DFT results

Calculations on BSi2As in I-42d with PBE0 yield a calculated band gap of 1.27 eV.
With r²SCAN, we obtain for ordered In0.75Ga0.25P0.25As0.75 in R3m (remark: doubtful: the gap is so narrow that the bands may be crossed or inverted) a calculated band gap of 0.07 eV.
Calculations on GaAl2BP4 in R3m with M05-2X yield a calculated band gap of 3.89 eV.
With PBEsol+DMFT, we obtain for PdV2O6 in C2/m a calculated band gap of 1.74 eV.
Calculations on InGaS2Se in Cm with HSE06 yield a calculated band gap of 1.33 eV.
Calculations on Hg2Al in P6_3mc with r2SCAN+rVV10 yield a calculated band gap of 0.00 eV.
Calculations on Ge3SeS5 in R3 (lattice fixed to that of Pt3SeS5) with MS2 yield a calculated band gap of 0.00 eV.
With BEEF-vdW, we obtain for ScAl2N3 in I-4m2 (under uniaxial strain of -1% in the [001] direction) a calculated band gap of 2.59 eV.